DFT results

According to SCAN+rVV10, the neutral V_Si defect (site 2 of 6) in Sn3GeSi6 (Cm, No. 8) (calculated in a cell of 30 atoms) (remark: doubtful: a label or description may not fit the structure that was computed) has a calculated HOMO-LUMO gap of 0.000 eV. According to HSE06, the neutral Nb_P defect (site 2 of 5) in Ta3Nb3AsP5 (P1, No. 1) (calculated in a cell of 48 atoms) has a calculated HOMO-LUMO gap of 0.000 eV. At the HSE06 level, the S_B defect (6-fold site) in MgB4 (Pnma, No. 62) (1/32 substitution) shows a calculated HOMO-LUMO gap of 0.000 eV. According to HSE06, the Cr_Zn defect in stannite-type Cu2ZnGeTe4 (1/4 substitution) has a calculated HOMO-LUMO gap of 0.000 eV, a total spin moment m_s of the cell of 4 Bohr magnetons and a highest spin magnetic moment among all atomic sites of 3.903 Bohr magnetons.